formula & space group & functional & E_mix (ref. AlB2PAs2 and AlB2SbAs2, both Imm2) [meV per atom] \\
\hline
monoclinic Al2B4SbPAs4 & Cm, #8 & DFT-LDA & 21.62 \\